DFT results

Si dangling bond (backed by two Si and one Ge) with added H near the interface of SiO2 on Si0.75Ge0.25(110) strained to Si, 0.9 angstroms inside the Si0.75Ge0.25 from interface 2 by r2SCAN meta-GGA (remark: one site in one model; a lower structure may be missing; the same calculation in HSE06 missed its lab check) → binding energy with respect to atomic H (positive = exothermic binding), q = 0 → 0 3.34 eV, binding energy relative to an isolated H atom (positive if bound) with the Fermi level at the valence band maximum of Si0.75Ge0.25 3.34 eV, energy gain on capture of a neutral H atom from vacuum (Fermi level at the centre of the Si0.75Ge0.25 gap, positive if exothermic) 3.34 eV, hydrogen binding energy referenced to the isolated atom in the n-type limit (Fermi energy at the CBM of Si0.75Ge0.25, positive if favorable) 3.34 eV